Calculated properties

Task: estimate the LC-ωPBE-D3(BJ)/SMD//B3LYP-D4 result for the reaction of H$_{3}$O⁺(aq) with the InSb model cluster In(OH)$_{2}$(H$_{2}$O)-SbH$_{2}$ that hydrolyzes the In–Sb bond (hydrolytic pathway, 1 M etchant, 3 added explicit waters) (remark: this method missed its lab check; the metal has fewer neighbors than in many solids, so may react far more easily than its film; the metal may hold too few waters; ωB97M-V's barriers on metals are below measured ones).
Answer: Gibbs energy barrier at 25 °C (largest rise from the reactants or any minimum reached first) 104.7 kJ/mol and log10 of the Eyring rate per bond in s⁻¹ (25 °C, 1 mol/L of etchant) -5.5

Task: estimate the LC-ωPBE-D3(BJ)/SMD//B3LYP-D4 result for V–O bond cleavage in VO(OH)$_{2}$-OVO(OH)$_{2}$ (a cluster model of V$_{2}$O$_{5}$) by HF in aqueous solution (extra explicit waters: 3, etchant: 1 M, path: new group binds to the metal first) (remark: this method missed its lab check; the metal has fewer neighbors than in many solids, so may react far more easily than its film; the metal may hold too few waters; ωB97M-V's barriers on metals are below measured ones; forms with a further bridge, which can be much lower, were left out).
Answer: Gibbs energy barrier at 25 °C (largest rise from the reactants or any minimum reached first) 54.6 kJ/mol and log10 of the Eyring rate per bond in s⁻¹ (25 °C, 1 mol/L of etchant) 3.2

Task: estimate the r²SCAN-D4/SMD//B3LYP-D4 result for the aqueous cleavage of the Si-Si bond of Si(OSiH3)(SiH3)2-SiH3 (a cluster model of silicon under its native oxide) by OH⁻ (3 further explicit waters, etchant at 1 mol/L, associative path) (remark: this method missed its lab check; rough, as its top isn't a saddle).
Answer: Gibbs energy barrier at 25 °C (largest rise from the reactants or any minimum reached first) 36.7 kJ/mol and log10 of the Eyring rate per bond in s⁻¹ (25 °C, 1 mol/L of etchant) 6.4

Q: What does ωB97M-V/C-PCM//B3LYP-D4 give for HF-induced Ge–H bond breaking in the SiGe model cluster Ge(SiH$_{3}$)F$_{2}$–H in water (3 additional explicit water molecules, 1 M etchant, associative mechanism) (remark: this method missed its lab check; ωB97M-V's barriers for Ge and SiGe are far above those from measured etch rates)?
A: The Gibbs energy barrier at 25 °C (largest rise from the reactants or any minimum reached first) is 119.8 kJ/mol and the log10 of the Eyring rate per bond in s⁻¹ (25 °C, 1 mol/L of etchant) is -8.2.

Task: estimate the LC-ωPBE-D3(BJ)/SMD//B3LYP-D4 result for the aqueous oxidation of the Si-Si bond of Si(BH3⁻)(SiH3)(OH)-SiH3 (a cluster model of silicon with boron) by HO2⁻ (1 M etchant plus 3 more explicit water molecules, one-step oxidation channel, not the lowest channel identified) (remark: this method missed its lab check; continuum solvation is poor at so high a charge).
Answer: Gibbs energy barrier at 25 °C (largest rise from the reactants or any minimum reached first) 91.9 kJ/mol

Task: estimate the ωB97M-V/SMD//B3LYP-D4 result for the wet-chemical oxidation of SiGe by aqueous peracetic acid as modeled at the Ge-H bond of the Ge(SiH$_{3}$)$_{2}$F-H cluster (microsolvated by 3 additional H2O, c(etchant) = 1 mol/L, oxidation in multiple steps) (remark: this method missed its lab check; B3LYP-D4 and ωB97M-V disagree, so the saddle may be misplaced; probably too high, as this functional overestimates saddles with a long O-O bond; ωB97M-V's barriers for Ge and SiGe are far above those from measured etch rates).
Answer: Gibbs energy barrier at 25 °C (largest rise from the reactants or any minimum reached first) 125.6 kJ/mol, log10 of the Eyring rate per bond in s⁻¹ (25 °C, 1 mol/L of etchant) -9.2 and log10 of the second-order Eyring rate constant per bond in L mol⁻¹ s⁻¹ (25 °C, dilute limit) -9.2

Task: estimate the ωB97M-V/SMD//B3LYP-D4 result for aqueous-phase Si–N bond rupture by the OH⁻ ion at a corner Si(OH)-NH linkage (silicon nitride modelled as a Si$_{4}$(NH)$_{6}$ cage with H on its other corners) (3 additional explicit water molecules, 1 M etchant, associative mechanism) (remark: this method missed its lab check; ωB97M-V's Si-N barriers are far below those from measured etch rates).
Answer: Gibbs energy barrier at 25 °C (largest rise from the reactants or any minimum reached first) 59.0 kJ/mol, log10 of the Eyring rate per bond in s⁻¹ (25 °C, 1 mol/L of etchant) 2.5 and log10 of the second-order Eyring rate constant per bond in L mol⁻¹ s⁻¹ (25 °C, dilute limit) 4.3

Task: estimate the LC-ωPBE-D3(BJ)/SMD//B3LYP-D4 result for the aqueous-phase peracetic acid oxidation of the Ge-Si bond in a Ge(OH)$_{3}$-SiH$_{3}$ cluster representing SiGe (1 M etchant plus 3 more explicit water molecules, one-step oxidation channel, not the lowest channel identified) (remark: this method missed its lab check; ωB97M-V's barriers for Ge and SiGe are far above those from measured etch rates).
Answer: Gibbs energy barrier at 25 °C (largest rise from the reactants or any minimum reached first) 84.8 kJ/mol

Q: What does ωB97M-V/SMD//B3LYP-D4 give for the cleavage of the Si–O bond in the Hf silicate model cluster Si(OH)$_{3}$-OHf(OH)$_{3}$ by aqueous OH⁻ (3 additional explicit water molecules, 1 M etchant, associative mechanism) (remark: this method missed its lab check; the metal has fewer neighbors than in many solids, so may react far more easily than its film; the metal may hold too few waters; forms with a further bridge, which can be much lower, were left out)?
A: The Gibbs energy barrier at 25 °C (largest rise from the reactants or any minimum reached first) is 78.6 kJ/mol and the log10 of the Eyring rate per bond in s⁻¹ (25 °C, 1 mol/L of etchant) is -1.0.

Q: What does ωB97M-V/C-PCM//B3LYP-D4 give for aqueous Si–O cleavage in a borosilicate glass model (cluster SiF$_{3}$-OB(OH)$_{3}$⁻, etchant HF) (3 additional explicit water molecules, 1 M etchant, associative mechanism) (remark: this method missed its lab check)?
A: The Gibbs energy barrier at 25 °C (largest rise from the reactants or any minimum reached first) is 26.2 kJ/mol and the log10 of the Eyring rate per bond in s⁻¹ (25 °C, 1 mol/L of etchant) is 8.2.

Q: What does ωB97M-V/C-PCM//B3LYP-D4 give for the Si–N scission of a water-solvated silicon nitride cluster (Si(NH$_{2}$)$_{3}$-NHSiF$_{3}$) by HF in combination with the H$_{3}$O⁺ cation (3 extra explicit H2O, [preassociated etchant] = 1 M, associative alternative to the lowest-energy path found) (remark: this method missed its lab check; ωB97M-V's Si-N barriers are far below those from measured etch rates)?
A: The Gibbs energy barrier at 25 °C (largest rise from the reactants or any minimum reached first) is 100.9 kJ/mol.

Task: estimate the r²SCAN-D4/SMD//B3LYP-D4 result for the cleavage of the Si–C bond in Si(CH$_{2}$SiH$_{3}$)(OH)$_{2}$-CH$_{2}$SiH$_{3}$ (model cluster for SiC or SiCO) by aqueous HF$_{2}$⁻ (3 further explicit waters, etchant at 1 mol/L, an alternative to the lowest path found, dissociative path) (remark: this method missed its lab check; rough, as a constrained structure stands in for a saddle).
Answer: Gibbs energy barrier at 25 °C (largest rise from the reactants or any minimum reached first) 139.8 kJ/mol

Task: estimate the r²SCAN-D4/SMD//B3LYP-D4 result for the H$_{3}$PO$_{4}$-promoted aqueous-phase hydrolysis of the Si-O linkage in the Si(OSiH$_{3}$)$_{3}$-OH cluster representing SiO$_{2}$ (1 M etchant, 3 more waters treated explicitly, associative channel, distinct from the lowest-lying path found) (remark: this method missed its lab check).
Answer: Gibbs energy barrier at 25 °C (largest rise from the reactants or any minimum reached first) 67.1 kJ/mol

Q: What does r²SCAN-D4/SMD//B3LYP-D4 give for the aqueous oxidation of the Si-Si bond of SiH(OH)-Si on an edge of a ten-atom cage cut from silicon and capped with H, as on a (100) face (a cluster model of silicon) by H2O2 (3 further explicit waters, etchant at 1 mol/L, multistep oxidation) (remark: this method missed its lab check)?
A: The Gibbs energy barrier at 25 °C (largest rise from the reactants or any minimum reached first) is 62.1 kJ/mol and the log10 of the Eyring rate per bond in s⁻¹ (25 °C, 1 mol/L of etchant) is 1.9.

Q: What does ωB97M-V/SMD//B3LYP-D4 give for Si–N bond cleavage in Si(NH$_{2}$)$_{3}$-N(CH$_{3}$)SiH$_{3}$ (a cluster model of SiCN) by H$_{3}$PO$_{4}$ in aqueous solution (3 additional explicit water molecules, 1 M etchant, associative mechanism) (remark: this method missed its lab check; probably overstates the barrier, as another protonated group would leave first; ωB97M-V's Si-N barriers are far below those from measured etch rates)?
A: The Gibbs energy barrier at 25 °C (largest rise from the reactants or any minimum reached first) is 50.3 kJ/mol and the log10 of the Eyring rate per bond in s⁻¹ (25 °C, 1 mol/L of etchant) is 4.0.

Task: estimate the r²SCAN-D4/SMD//B3LYP-D4 result for the aqueous cleavage of the Si-O bond of Si(OH)-O at a bridgehead of the cage Si(OSiH2O)3SiH (a cluster model of SiO2) by HF with H3O⁺ (3 further explicit waters, etchant at 1 mol/L, its parts already together, associative path) (remark: this method missed its lab check).
Answer: Gibbs energy barrier at 25 °C (largest rise from the reactants or any minimum reached first) 69.0 kJ/mol and log10 of the Eyring rate per bond in s⁻¹ (25 °C, 1 mol/L of preassociated etchant) 0.7

Q: What does ωB97M-V/SMD//B3LYP-D4 give for the aqueous-phase water attack that breaks the Si-O bond of the Si oxynitride model cluster SiF$_{3}$-OSi(NH$_{2}$)$_{3}$ (model with 3 extra explicit waters, reacting associatively in pure water) (remark: this method missed its lab check; a lower path may exist)?
A: The Gibbs energy barrier at 25 °C (largest rise from the reactants or any minimum reached first) is 56.6 kJ/mol and the log10 of the Eyring rate per bond in s⁻¹ (25 °C, in pure water) is 2.9.

Task: estimate the PBE0-D3(BJ)/SMD//B3LYP-D4 result for the aqueous cleavage of the Si-C bond of Si(OH)F2-CH2SiH3 (a cluster model of SiC or SiCO) by F⁻ (3 further explicit waters, etchant at 1 mol/L, associative path) (remark: this method missed its lab check).
Answer: Gibbs energy barrier at 25 °C (largest rise from the reactants or any minimum reached first) 138.8 kJ/mol and log10 of the Eyring rate per bond in s⁻¹ (25 °C, 1 mol/L of etchant) -11.5

Q: What does LC-ωPBE-D3(BJ)/SMD//B3LYP-D4 give for Si-C bond breaking by HF in the water-solvated Si(OH)F$_{2}$-CH$_{3}$ cluster model of a low-permittivity organosilicate (1 M etchant, 3 more waters treated explicitly, associative channel, distinct from the lowest-lying path found) (remark: this method missed its lab check)?
A: The Gibbs energy barrier at 25 °C (largest rise from the reactants or any minimum reached first) is 147.8 kJ/mol.

Task: estimate the LC-ωPBE-D3(BJ)/SMD//B3LYP-D4 result for the aqueous silicon nitride etch step in which water breaks the Si-N bond of the model cluster Si(NH$_{2}$)$_{2}$F-NHSiH$_{3}$ with the help of ethylene diamine (3 additional explicit water molecules, 1 M etchant, associative mechanism, second alternative to the lowest pathway found) (remark: this method missed its lab check; ωB97M-V's Si-N barriers are far below those from measured etch rates).
Answer: Gibbs energy barrier at 25 °C (largest rise from the reactants or any minimum reached first) 63.9 kJ/mol

Task: estimate the LC-ωPBE-D3(BJ)/SMD//B3LYP-D4 result for the reaction Si(OSiH$_{3}$)$_{2}$F-OSiH$_{3}$ + HF + HCl (aq, Si-O cleavage, SiO$_{2}$ cluster model) (extra explicit H2O: 3, etchant: 1 mol/L, preassociated, mechanism: associative) (remark: this method missed its lab check).
Answer: Gibbs energy barrier at 25 °C (largest rise from the reactants or any minimum reached first) 65.3 kJ/mol and log10 of the Eyring rate per bond in s⁻¹ (25 °C, 1 mol/L of preassociated etchant) 1.3

Task: estimate the ωB97M-V/SMD//B3LYP-D4 result for hydrolytic Si–N scission by liquid H2O in a Si(NH$_{2}$)$_{2}$F-NHSiH$_{3}$ cluster representing silicon nitride (model with 3 extra explicit waters, reacting associatively in pure water) (remark: this method missed its lab check; ωB97M-V's Si-N barriers are far below those from measured etch rates).
Answer: Gibbs energy barrier at 25 °C (largest rise from the reactants or any minimum reached first) 64.3 kJ/mol and log10 of the Eyring rate per bond in s⁻¹ (25 °C, in pure water) 1.5

Task: estimate the LC-ωPBE-D3(BJ)/SMD//B3LYP-D4 result for Si-H scission by H2O (aq., Si(GeH$_{3}$)(SiH$_{3}$)$_{2}$-H cluster for SiGe) (model with 3 extra explicit waters, reacting associatively in pure water) (remark: this method missed its lab check).
Answer: Gibbs energy barrier at 25 °C (largest rise from the reactants or any minimum reached first) 143.3 kJ/mol and log10 of the Eyring rate per bond in s⁻¹ (25 °C, in pure water) -12.3

Task: estimate the PBE0-D3(BJ)/SMD//B3LYP-D4 result for the aqueous Hf–O cleavage reaction between NH$_{2}$OH (reacting at its O site) and Hf(OH)$_{3}$-OHf(OH)$_{3}$ (a molecular model of HfO$_{2}$) (3 addl. explicit H2O, 1 M etchant, alt. path (not lowest found), ligand association at the metal first) (remark: this method missed its lab check; the metal has fewer neighbors than in many solids, so may react far more easily than its film; the metal may hold too few waters; ωB97M-V's barriers on metals are below measured ones; forms with a further bridge, which can be much lower, were left out).
Answer: Gibbs energy barrier at 25 °C (largest rise from the reactants or any minimum reached first) 59.9 kJ/mol

Task: estimate the PBE0-D3(BJ)/SMD//B3LYP-D4 result for hydrolysis of the Si–N bond in the silicon nitride cluster model Si(OH)3-NHSi(OH)3 by water in aqueous solution (microsolvated by 3 additional waters, in pure water, associative channel) (remark: this method missed its lab check; ωB97M-V's Si-N barriers are far below those from measured etch rates).
Answer: Gibbs energy barrier at 25 °C (largest rise from the reactants or any minimum reached first) 63.9 kJ/mol and log10 of the Eyring rate per bond in s⁻¹ (25 °C, in pure water) 1.6

Q: What does ωB97M-V/SMD//B3LYP-D4 give for the oxidation by aqueous HO$_{2}$⁻ of the Si-Si bond at a (100)-like Si(OH)$_{2}$-Si edge site of the H-terminated Si10 cage model of silicon (microsolvated by 3 additional H2O, c(etchant) = 1 mol/L, oxidation in multiple steps) (remark: this method missed its lab check)?
A: The Gibbs energy barrier at 25 °C (largest rise from the reactants or any minimum reached first) is 32.8 kJ/mol and the log10 of the Eyring rate per bond in s⁻¹ (25 °C, 1 mol/L of etchant) is 7.0.

Q: What does ωB97M-V/SMD//B3LYP-D4 give for the aqueous oxidation of the Si-Si bond of SiH2-SiH2 in the ring SiH2(SiH2)3 (a cluster model of amorphous silicon) by H2O2 (3 additional explicit water molecules, 1 M etchant, single-step oxidation) (remark: this method missed its lab check)?
A: The Gibbs energy barrier at 25 °C (largest rise from the reactants or any minimum reached first) is 116.2 kJ/mol, the log10 of the Eyring rate per bond in s⁻¹ (25 °C, 1 mol/L of etchant) is -7.6 and the log10 of the second-order Eyring rate constant per bond in L mol⁻¹ s⁻¹ (25 °C, dilute limit) is -7.6.

Task: estimate the ωB97M-V/SMD//B3LYP-D4 result for the In-N bond-breaking step in wet etching of InN (modeled by the In(OH)$_{2}$(H$_{2}$O)-NHIn(OH)$_{2}$(H$_{2}$O) cluster) by liquid water (pure-water hydrolysis, 3 explicit water molecules added) (remark: this method missed its lab check; the metal has fewer neighbors than in many solids, so may react far more easily than its film; the metal may hold too few waters; ωB97M-V's barriers on metals are below measured ones; forms with a further bridge, which can be much lower, were left out).
Answer: Gibbs energy barrier at 25 °C (largest rise from the reactants or any minimum reached first) 58.5 kJ/mol and log10 of the Eyring rate per bond in s⁻¹ (25 °C, in pure water) 2.6

Q: What does ωB97M-V/C-PCM//B3LYP-D4 give for the aqueous oxidation of the Si-Si bond of SiF-Si across the dimer of a nine-atom cage cut from Si(100) and capped with H (a cluster model of silicon) by H2O2 (microsolvated by 3 additional H2O, c(etchant) = 1 mol/L, oxidation in multiple steps) (remark: this method missed its lab check)?
A: The Gibbs energy barrier at 25 °C (largest rise from the reactants or any minimum reached first) is 96.9 kJ/mol and the log10 of the Eyring rate per bond in s⁻¹ (25 °C, 1 mol/L of etchant) is -4.2.

Q: What does LC-ωPBE-D3(BJ)/SMD//B3LYP-D4 give for the aqueous cleavage of the Si-N bond of Si(OH)3-NHSiH3 (a cluster model of silicon nitride) by OH⁻ with N(CH3)4⁺ (3 further explicit waters, etchant at 1 mol/L, its parts already together, an alternative to the lowest path found, associative path) (remark: this method missed its lab check; ωB97M-V's Si-N barriers are far below those from measured etch rates)?
A: The Gibbs energy barrier at 25 °C (largest rise from the reactants or any minimum reached first) is 65.7 kJ/mol.

Task: estimate the PBE0-D3(BJ)/SMD//B3LYP-D4 result for the aqueous-phase F⁻ attack that cleaves the Si–N bond of the SiN_x model cluster Si(NH$_{2}$)F$_{2}$-NHSiH$_{3}$ (1 M etchant, 3 more waters treated explicitly, associative channel, distinct from the lowest-lying path found) (remark: this method missed its lab check; ωB97M-V's Si-N barriers are far below those from measured etch rates).
Answer: Gibbs energy barrier at 25 °C (largest rise from the reactants or any minimum reached first) 62.9 kJ/mol

Q: What does r²SCAN-D4/SMD//B3LYP-D4 give for Ga–N bond cleavage in Ga(OH)$_{2}$(H$_{2}$O)-NHGa(OH)$_{2}$(H$_{2}$O) (a cluster model of GaN) by F⁻ in aqueous solution (extra explicit waters: 3, etchant: 1 M, path: new group binds to the metal first) (remark: this method missed its lab check; the metal has fewer neighbors than in many solids, so may react far more easily than its film; the metal may hold too few waters; ωB97M-V's barriers on metals are below measured ones; forms with a further bridge, which can be much lower, were left out)?
A: The Gibbs energy barrier at 25 °C (largest rise from the reactants or any minimum reached first) is 49.9 kJ/mol and the log10 of the Eyring rate per bond in s⁻¹ (25 °C, 1 mol/L of etchant) is 4.0.